First-principles data

We ran HSE12 on rhombohedral Ag₃Mg₂Sc₂ (R3̄m) (on the lattice of Mg2Sc2Pt3) and found that its calculated E_gap is 0.0 eV.